When HgSnF6 (R-3) is calculated with r2SCAN+rVV10, the density is 6.20 g/cm³, the energy above competing phases is -23 meV/atom and the cohesive energy is 3.52 eV/atom.